Simulation summary

Crystal  System  Functional  Remark  ΔE_mix vs. isostructural 2D MoS2 and 2D TaS2 [meV/atom]
MoTaS4  two-dimensional crystal  MACE-MPA-0 (machine-learned potential)  doubtful: the cell and its end members may not have kept one structure  7.429